Simulation summary

r2SCAN with HSE06 band edges run on trigonal ordered Mg0.2Zn0.8O in P3m1, #156, fluorine-for-oxygen substitution, 1b site at fractional coordinates 1/3, 2/3, 0.22, optimal growth conditions for forming this defect finished: defect formation energy at the valence band maximum (q = +1) = -1.55 eV, defect formation energy at the valence band maximum (q = 0) = 1.12 eV
r2SCAN+rVV10 with HSE06 band edges run on orthorhombic CdCsHoTe3 in Cmcm, #63, lithium-for-cadmium substitution, growth conditions most conducive to defect formation finished: defect formation energy at the valence band maximum (q = +1) = 1.22 eV, defect formation energy at the valence band maximum (q = 0) = 0.70 eV, defect formation energy at the valence band maximum (q = -1) = 0.75 eV
r2SCAN+rVV10 with HSE06 band edges run on monoclinic As4Ba2Sr3 in P21/c, #14, silicon-for-arsenic substitution, crystallographic site 4e at (0.0, 0.11, 0.61), synthesis conditions most favoring the defect finished: defect formation energy at the valence band maximum (q = -1) = 1.12 eV
r2SCAN with HSE06 band edges run on 24R-silicon carbide, nitrogen-for-carbon substitution, under growth conditions most conducive to the defect, on the 3a site at (0, 0, 0.11) finished: defect formation energy at the valence band maximum (q = +1) = -1.32 eV, defect formation energy at the valence band maximum (q = 0) = 1.22 eV
r2SCAN with HSE06 band edges run on orthorhombic InMg2N4Sb in Pmn21, #31, promethium-for-indium substitution, Δμ from equilibrium with the host's decomposition products finished: defect formation energy at the valence band maximum (q = +1) = 0.18 eV, defect formation energy at the valence band maximum (q = 0) = 0.35 eV
r2SCAN with HSE06 band edges run on monoclinic cadmium tetraphosphide in P21/c, #14, germanium-for-phosphorus substitution, crystallographic site 4e at (0.4, 0.6, 0.1), synthesis conditions most favoring the defect finished: defect formation energy at the valence band maximum (q = 0) = 0.65 eV, defect formation energy at the valence band maximum (q = -1) = 0.66 eV
r2SCAN with HSE06 band edges run on orthorhombic ordered Sr0.5Ca1.5Ge in Pmc21, #26, strontium-on-calcium antisite, 2b position, fractional coordinates 0.5, 0.43, 0.04, optimal growth conditions for forming the defect finished: defect formation energy at the valence band maximum (q = 0) = -0.01 eV
r2SCAN+rVV10 with HSE06 band edges run on trigonal ordered Mg0.5Hg0.5Se in P3m1, #156, cobalt-for-magnesium substitution, growth conditions most conducive to defect formation finished: defect formation energy at the valence band maximum (q = +1) = 0.51 eV, defect formation energy at the valence band maximum (q = 0) = 0.24 eV, defect formation energy at the valence band maximum (q = -1) = 1.97 eV
r2SCAN+rVV10 with HSE06 band edges run on trigonal ordered Cd0.5Zn0.5Se in P3m1, #156, zinc-on-cadmium antisite, growth conditions most conducive to defect formation finished: defect formation energy at the valence band maximum (q = 0) = -0.10 eV
r2SCAN with HSE06 band edges run on BiCuOSe in P4/nmm, Sn on Bi's site, in the growth that favours it most finished: defect formation energy at the valence band maximum (q = 0) = 1.70 eV, defect formation energy at the valence band maximum (q = -1) = 1.70 eV
r2SCAN+rVV10 with HSE06 band edges run on chalcopyrite In0.5Al0.5As, arsenic-on-indium antisite, growth conditions most conducive to defect formation finished: defect formation energy at the valence band maximum (q = +2) = 0.36 eV, defect formation energy at the valence band maximum (q = +1) = 0.64 eV, defect formation energy at the valence band maximum (q = 0) = 1.36 eV, defect formation energy at the valence band maximum (q = -1) = 3.21 eV, defect formation energy at the valence band maximum (q = -2) = 5.17 eV
r2SCAN+rVV10 with HSE06 band edges run on monoclinic InSSb in C2/m, #12, chlorine-for-sulfur substitution, growth conditions most conducive to defect formation (remark: further charges may be stable) finished: defect formation energy at the valence band maximum (q = +1) = 0.08 eV, defect formation energy at the valence band maximum (q = 0) = 1.13 eV, defect formation energy at the valence band maximum (q = -1) = 2.11 eV, defect formation energy at the valence band maximum (q = -2) = 3.65 eV, defect formation energy at the valence band maximum (q = -3) = 5.16 eV
r2SCAN with HSE06 band edges run on tetragonal strontium magnesium molybdate in I4/m, #87, strontium vacancy, growth conditions most conducive to defect formation finished: defect formation energy at the valence band maximum (q = +2) = 2.32 eV, defect formation energy at the valence band maximum (q = +1) = 3.18 eV, defect formation energy at the valence band maximum (q = -1) = 5.00 eV, defect formation energy at the valence band maximum (q = -2) = 6.06 eV
r2SCAN with HSE06 band edges run on hexagonal silver cobalt oxide in P63/mmc, #194, silver interstitial, growth conditions most conducive to defect formation (remark: further charges may be stable) finished: defect formation energy at the valence band maximum (q = +1) = 4.16 eV
r2SCAN+rVV10 with HSE06 band edges run on BaS3 in P-421m, Se on S's site, site 2c at 0 0.5 0.21, in the growth that favours it most (remark: further charges may be stable) finished: defect formation energy at the valence band maximum (q = +1) = 0.00 eV, defect formation energy at the valence band maximum (q = 0) = 0.10 eV
r2SCAN with HSE06 band edges run on rhombohedral InS6ScY2 in R3, #146, yttrium vacancy, under growth conditions most conducive to the defect, on the 3a site at (0, 0, 0.5) (remark: further charges may be stable) finished: defect formation energy at the valence band maximum (q = +3) = 0.22 eV, defect formation energy at the valence band maximum (q = +2) = 0.92 eV, defect formation energy at the valence band maximum (q = +1) = 1.52 eV, defect formation energy at the valence band maximum (q = 0) = 3.48 eV, defect formation energy at the valence band maximum (q = -1) = 4.29 eV, defect formation energy at the valence band maximum (q = -3) = 6.52 eV